Simulation summary

## Pb (111) on a La2O3 (0001) (A-type sesquioxide type) substrate
r2SCAN+rVV10 results
remark: this method failed a lab check: a work of adhesion's change between two substrates
interfacial work of separation: 0.45 J/m^2
work of adhesion Wad (at most 2γ_metal): 0.45 J/m^2
wetting angle θ: 92 degrees

## PdIn/ZnS (001) stack
DFT (r2SCAN) results
interfacial energy σ: 0.82 J/m^2

## In_Si at the ZrSi(001)/Si(111) interface, sheet concentration of 1.95×10¹⁴ atoms/cm²
DFT (r2SCAN) results
remark: the contact is strongly strained; an idealized interface; this method failed its lab check
ΔE vs. main interface site (Si site, Si interior): 0.92 eV
energy for Si-site substitution in the sixth atomic plane of Si with respect to the main interfacial site: 0.87 eV
energy for Si-site substitution in the third atomic layer of Si with respect to the main interfacial site: 0.58 eV
energy at the substitutional site in the second Si atomic layer relative to the main interface site: 0.00 eV
relative energy when substituting for Si in the first Si atomic layer (main interface site = 0): 0.20 eV
ΔE (substituting for Si in bulk ZrSi, relative to the main interface site): 1.47 eV

## Al0.9375Ga0.0625As0.125Sb0.875–Al0.8125Ga0.1875Sb heterointerface grown on InAs(001)
HSE06+SOC results
conduction-band edge of Al0.8125Ga0.1875Sb above that of Al0.9375Ga0.0625As0.125Sb0.875: 0.002 eV
valence-band edge of Al0.9375Ga0.0625As0.125Sb0.875 above that of Al0.8125Ga0.1875Sb: -0.140 eV
computed energy gap of Al0.9375Ga0.0625As0.125Sb0.875: 1.473 eV
computed energy gap of Al0.8125Ga0.1875Sb: 1.335 eV

## crystalline Os electrode on a-HfSiO4, with 7 interfacial O atoms per nm²
r2SCAN with HSE06 band edges results
remark: a learned potential made the glass; doubtful
Schottky barrier height for holes: 2.944 eV

## Mo0.5W0.5Te2 on MoSeS
r2SCAN+rVV10 results
interlayer binding energy: 17.69 meV/Å^2
interface spacing: 3.609 Å
interface dipole Δ: -0.155 eV

## Cd (0001) (P63/mmc) deposited on Gd2O3 (110) (Ia-3)
r2SCAN+rVV10 with HSE06 band edges results
remark: this method failed a lab check: a barrier's change between two metals on one substrate; 4f levels left out
Schottky barrier height for electrons: 2.05 eV
Schottky barrier height for holes: 3.35 eV

## C2/m MgV2O6(001) on P42/m PdS(110)
r2SCAN+rVV10 with HSE06 band edges results
valence-band edge of MgV2O6 above that of PdS: -1.02 eV
conduction-band edge of MgV2O6 above that of PdS: 2.08 eV

## Re on ZnSe(001)
DFT (r2SCAN) results
interfacial energy σ: 1.71 J/m^2

## Ag (111) on a Ca-terminated CaSnO3 (010) (orthorhombic perovskite type) substrate
r2SCAN+rVV10 with HSE06 band edges results
Schottky barrier height for electrons: 1.06 eV

## C2/c Ta2O5(110) on P21/c La2SiO5(100)
r2SCAN+rVV10 results
interfacial work of separation: 1.48 J/m^2
minimum interfacial distance: 2.04 Å
interface dipole Δ: 1.48 eV

## TiH2 (101) (I4/mmm)/AlGaAs2 (112) (P-4m2) [zincblende (110)] junction
r2SCAN+rVV10 results
remark: this method failed a lab check: work of separation
interfacial work of separation: 0.99 J/m^2

## YH2 (111) (Fm-3m)/Ta2O5 (100) (C2/c) junction
r2SCAN+rVV10 results
minimum interfacial distance: 2.00 Å
interface dipole Δ: -1.65 eV

## largely disordered BaRe on amorphous HfO2
DFT (r2SCAN) results
remark: a learned potential made the glass; this method failed its lab check
effective work function of the metal on the dielectric: 3.197 eV

## PbTiO3 (100) (P4mm) on a Pr2O2Se (01-11) (P-3m1) substrate
r2SCAN+rVV10 with HSE06 band edges results
remark: 4f levels left out
valence-band edge of PbTiO3 above that of Pr2O2Se: -0.73 eV
conduction-band edge of PbTiO3 above that of Pr2O2Se: -0.87 eV

## crystalline Zr3AlC4 on amorphous HfO2
r2SCAN with HSE06 band edges results
remark: a learned potential made the glass; doubtful
Schottky barrier height for holes: 4.503 eV